[DD-PBE0 on HSE06 geometries] sapphire (alumina), (C_Al–Y_Al) defect complex, charge +2, spin 1/2, about C1 symmetry, nucleus: Al with 6 O at 1.81 to 2.01 Å, 2.01 Å from the atom with the most spin: ²⁷Al quadrupolar coupling constant = -8.20 MHz, N↑ − N↓ in the atom's Voronoi cell = -0.005 electrons
[r²SCAN on HSE06 geometries] aluminum nitride (AlN), Sr_Al center, charge +2, spin 3/2, about Cs symmetry, nucleus: Al with 4 N at 1.84 to 1.91 Å, 1.91 Å from the atom with the most spin, mean of 4 alike (remark: the ground state is unsure; the sign means little, as η is near 1): ²⁷Al quadrupolar coupling constant = -6.10 MHz